Co3HfB (Pm-3m) | DFT (LDA) | average volume per atom 10.8 A^3/atom
OsFeSrO6 (P312) | DFT-r2SCAN | average volume per atom 13.1 A^3/atom